amorphous Ga-Zn-O with Ga:Zn = 1:2, Zn atom (bonded to 4 O at 1.88 to 2.21 Å), quenched structure 5, no defects by HSE06 on r²SCAN geometries (remark: such values missed their lab check; a learned potential made the glass) → quadrupole coupling C_Q of ⁶⁷Zn 32.7 MHz
amorphous In-Zn oxide (In:Zn = 1:5), Zn atom (bonded to 4 O; 3.56 Å from the defect) at an O vacancy holding one H (charge +1; as H on metal; the missing O was bonded to 2 In and 2 Zn; nearest metals Zn at 1.9 Å, In at 2.2 Å, In at 2.4 Å, Zn at 2.7 Å and Zn at 3.6 Å) by LAK on r²SCAN geometries (remark: such values missed their lab check; a learned potential made the glass) → quadrupole coupling C_Q of ⁶⁷Zn 14.0 MHz